Computed values

Crystal; Case; Theory; Remark; ⁷¹Ga quadrupolar coupling constant C_Q [MHz]
amorphous InGaZnO4 of low density (5.53 g/cm³); "Ga atom (bonded to 4 O; 3.05 Å from the defect) at an O vacancy (charge +2; the missing O was bonded to 3 Ga and 1 Zn; nearest metals Ga at 2.1 Å, Zn at 2.3 Å, Ga at 2.4 Å, Ga at 2.4 Å and Ga at 3.1 Å)"; HSE06 on r2SCAN geometries; "such values missed their lab check; a learned potential made the glass"; 15.6